{"formula": "AgAsO₄", "sg": "C2/c", "xc": "DFT (r2SCAN)", "number of electrons in occupied 2p states per O atom": 4.9, "centre of gravity of the occupied O 2p states with respect to the top of the valence band [eV]": -2.45}
{"formula": "Sr2Rh2Zn3", "sg": "C2/m", "xc": "DFT (r2SCAN)", "formation enthalpy [eV/atom]": -0.4}
{"formula": "InRu₅Si₄", "sg": "P4/mmm", "xc": "DFT (r2SCAN)", "N(E_F) [per eV per atom]": 0.20}
{"formula": "SnGa₂BaS₆", "sg": "C2/c", "xc": "r2SCAN+rVV10", "mean Bader basin volume V_Bader of Ba [Å^3]": 25.1, "mean Bader basin volume V_Bader of Ga [Å^3]": 12.4, "mean Bader basin volume V_Bader of Sn [Å^3]": 16.2, "mean Bader basin volume V_Bader of S [Å^3]": 28.5}
{"formula": "Tl₄UO₁₀P₂", "sg": "P4₂/nmc", "xc": "DFT (r2SCAN)", "⟨q_Bader⟩(Tl) [e]": 0.82, "⟨q_Bader⟩(U) [e]": 3.09, "⟨q_Bader⟩(P) [e]": 3.84, "⟨q_Bader⟩(O) [e]": -1.41}
{"formula": "Ba4Sm2Cu2O9", "sg": "P-4n2", "xc": "r2SCAN+U", "electric field gradient V_zz at Ba [×10²¹ V/m²]": -12.7, "quadrupole asymmetry parameter for barium": 0.88, "magnitude of e²qQ/h at the Ba site [MHz]": 72.2, "highest ν_NQR(Ba) [MHz]": 40.5, "electric field gradient V_zz at Cu [×10²¹ V/m²]": -6.45, "quadrupole asymmetry parameter for copper": 0.04}
{"formula": "Ni₂ScSi₃", "sg": "I4/mmm", "xc": "DFT (r2SCAN)", "number of electrons in occupied 3d states per Sc atom": 1.9, "DOS-weighted average of E − E_F over occupied Sc 3d states [eV]": -2.24, "number of electrons in occupied 3d states per Ni atom": 8.9, "DOS-weighted average of E − E_F over occupied Ni 3d states [eV]": -2.77, "number of electrons in occupied 3p states per Si atom": 3.0, "DOS-weighted average of E − E_F over occupied Si 3p states [eV]": -3.97}
{"formula": "ZrHfSbAs", "sg": "P6₃mc", "xc": "DFT (r2SCAN)", "mean Bader basin volume V_Bader of Hf [Å^3]": 15.0, "mean Bader basin volume V_Bader of Zr [Å^3]": 15.3, "mean Bader basin volume V_Bader of Sb [Å^3]": 31.9, "mean Bader basin volume V_Bader of As [Å^3]": 25.9}